Computed values

r2SCAN run on HfZr2P (Cmcm) finished: field gradient Vzz (Hf) = 16.1 ×10²¹ V/m², field gradient's asymmetry (Hf) = 0.76, quadrupole coupling size (Hf) = 1310 MHz, highest NQR line (Hf) = 263 MHz, field gradient Vzz (Zr) = 1.57 ×10²¹ V/m², field gradient's asymmetry (Zr) = 0.20
r2SCAN run on Ti2Co12P7 (P-6) finished: net magnetic moment = 0.4 μB/atom